Computed values

crystal, case, method, remark, peak cross-section of the O K-edge absorption (1st of 3 peaks) [Mb], peak cross-section of the O K-edge absorption (2nd of 3 peaks) [Mb], peak cross-section of the O K-edge absorption (3rd of 3 peaks) [Mb]
a-InGaZnO₄ (cooling rate 3 K/ps), "O atom (neighbours Ga at 1.86 Å (which has 4 O), Zn at 2.02 Å (4 O), Zn at 2.08 Å (4 O), Zn at 2.17 Å (4 O); 2.56 Å from the defect) at an O vacancy (charge +2; the missing O was bonded to 1 In and 2 Ga; nearest metals Ga at 2.4 Å, Zn at 2.7 Å, Ga at 2.7 Å, In at 2.8 Å and Zn at 2.8 Å), 1 eV broadening, energy scale calibrated to ZnO's measured peak", r2SCAN with a full core hole, not checked against measurements; a learned potential made the glass, 1.29, 0.40, 0.43